crystal & case & theory & remark & average defect-induced change in the initial-state O 1s binding energy of the same atoms [eV] \\
\hline
amorphous InGaZnO4 & 8 non-hydroxyl O atoms (those within 4 Å of the defect) at interstitial H (charge -1; as a hydroxyl; nearest metals Zn at 2.4 Å, Zn at 2.4 Å, Zn at 2.4 Å, Zn at 2.9 Å and Zn at 3.0 Å) & r2SCAN & not checked against measurements; a learned potential made the glass; metals trap two of the electrons, and in HSE06 such forms are almost never as stable as charge +1; includes a lasting rearrangement of the glass; without the cell's charged background, about 0.2 eV higher per unit of positive charge & -0.22 \\